With r2SCAN and r2SCAN+rVV10, we obtain for caesium tetrachloropalladate(II) (Cs2PdCl4) [#123] a highest polar longitudinal optical phonon frequency of 326 cm⁻¹. Calculations on BaSn2O3 [Cmcm] with r²SCAN yield a highest polar longitudinal optical phonon frequency of 679 cm⁻¹. Calculations on SnAg2TeS2 [#44] with r2SCAN and r2SCAN+rVV10 yield a highest polar longitudinal optical phonon frequency of 368 cm⁻¹. With r2SCAN+U and HSE06, we obtain for FeCuBaF7 [#9] a highest polar longitudinal optical phonon frequency of 605 cm⁻¹. Calculations on TbH2Br [#166] with r2SCAN and r2SCAN+rVV10 yield a highest polar longitudinal optical phonon frequency of 1341 cm⁻¹. With r2SCAN and r2SCAN+rVV10, we obtain for Mg4CdSe5 [P3m1] a highest polar longitudinal optical phonon frequency of 338 cm⁻¹. Calculations on Bi2Ca4O9 [#165] with r²SCAN yield a highest polar longitudinal optical phonon frequency of 611 cm⁻¹. Calculations on Sb2TeS2 [#12] with r2SCAN and r2SCAN+rVV10 yield a highest polar longitudinal optical phonon frequency of 321 cm⁻¹. With r²SCAN, we obtain for spinel In5AgS8 a highest polar longitudinal optical phonon frequency of 330 cm⁻¹. Calculations on MnCN2 [R-3m] with r2SCAN and HSE06 yield a highest polar longitudinal optical phonon frequency of 2230 cm⁻¹. Calculations on MnCaO2 [#166] with r2SCAN+U and HSE06 yield a highest polar longitudinal optical phonon frequency of 571 cm⁻¹. With r²SCAN, we obtain for WMg3O6 [#148] a highest polar longitudinal optical phonon frequency of 818 cm⁻¹. Calculations on PbCo2H3P3O9 [#8] with r2SCAN+U and HSE06 yield a highest polar longitudinal optical phonon frequency of 2553 cm⁻¹. Calculations on caesium oxalate (Cs2C2O4) [#14] with r²SCAN yield a highest polar longitudinal optical phonon frequency of 1623 cm⁻¹. With r2SCAN and HSE06, we obtain for beta-Cu2P2O7 [C2/m] a highest polar longitudinal optical phonon frequency of 1254 cm⁻¹. With r²SCAN, we obtain for HgCu2SiTeS3 [#8] a highest polar longitudinal optical phonon frequency of 497 cm⁻¹. Calculations on SnMgAg2Te4 [#121] with r2SCAN and r2SCAN+rVV10 yield a highest polar longitudinal optical phonon frequency of 260 cm⁻¹. With r2SCAN and r2SCAN+rVV10, we obtain for orthorhombic silicon diphosphide [#55] a highest polar longitudinal optical phonon frequency of 540 cm⁻¹. With r²SCAN, we obtain for ZnTe6O13 [#148] a highest polar longitudinal optical phonon frequency of 789 cm⁻¹. Calculations on PtNd2BaO5 [#127] with r²SCAN yield a highest polar longitudinal optical phonon frequency of 693 cm⁻¹. Calculations on CaSc2O4 [Fd-3m] with r²SCAN yield a highest polar longitudinal optical phonon frequency of 672 cm⁻¹. With r2SCAN and r2SCAN+rVV10, we obtain for magnesium telluride (MgTe) [#216] a highest polar longitudinal optical phonon frequency of 292 cm⁻¹. Measurements on MgTe (phase not stated) find a zone-centre LO phonon of 292 cm⁻¹ (300 K, Raman spectroscopy). Calculations on Zn2PtO4 [P4322] with r²SCAN yield a highest polar longitudinal optical phonon frequency of 656 cm⁻¹. Calculations on Sn2Tl2S5 [#15] with r2SCAN and r2SCAN+rVV10 yield a highest polar longitudinal optical phonon frequency of 350 cm⁻¹. Calculations on caesium sulfamate (CsNH2SO3) [#62] with r²SCAN (remark: has imaginary modes) yield a highest polar longitudinal optical phonon frequency of 3501 cm⁻¹. Calculations on Ba2GaSbO6 [Fm-3m] with r²SCAN yield a highest polar longitudinal optical phonon frequency of 671 cm⁻¹. Calculations on Cu2ZrTeSe2 [C2/m] with r²SCAN yield a highest polar longitudinal optical phonon frequency of 279 cm⁻¹. With r²SCAN, we obtain for PbFCl-type praseodymium oxide chloride [#129] a highest polar longitudinal optical phonon frequency of 545 cm⁻¹. Calculations on GaMnLa3S7 [#173] with r2SCAN and HSE06 yield a highest polar longitudinal optical phonon frequency of 393 cm⁻¹. Calculations on La2BiO5 [C2] with r²SCAN yield a highest polar longitudinal optical phonon frequency of 591 cm⁻¹. With r2SCAN and HSE06, we obtain for NpLi4O5 [#87] a highest polar longitudinal optical phonon frequency of 774 cm⁻¹. Calculations on tin(II) selenide (SnSe) [#11] with r2SCAN and r2SCAN+rVV10 yield a highest polar longitudinal optical phonon frequency of 184 cm⁻¹.